First-principles data

N on Ga's site in wurtzite GaN (P63mc) (charge -1, spin 1/2, about Cs symmetry, nucleus: Ga with 4 N at 1.86 to 1.97 Å, 3.45 Å from the atom with the most spin) was studied in HSE06 (remark: the isotropic part lacks core polarization), where its principal ⁶⁹Ga hyperfine value (smallest in size) equals -8.08 MHz, its principal ⁶⁹Ga hyperfine value (middle in size) equals -9.04 MHz and its principal ⁶⁹Ga hyperfine value (largest in size) equals -9.66 MHz.